Computed values

Formula	Symmetry	Theory	Remark	Formation energy per atom [eV per atom]
Li2CuPS4	I-4	DFT (r2SCAN)	-	-0.86
AgAuK$_{2}$S$_{2}$	No. 12	WC	doubtful: it includes the strain energy of another functional's geometry	-0.66
BiAu$_{3}$Te$_{4}$	No. 12	DFT-LDA	doubtful: it includes the strain energy of another functional's geometry	-0.05
SnGeSc2S5	R3m	vdW-DF3-opt1	-	-1.32
Ni$_{3}$Mo	No. 194	MACE-MPA-0 (machine-learned potential)	-	-0.05
MgSn2S3	Immm	AM05	-	-0.74
ScZr3Al2	P-4m2	MACE-MPA-0 (machine-learned potential)	-	-0.21
TiBaN2	I-42d	r²SCAN+D3(BJ)-ATM	-	-1.51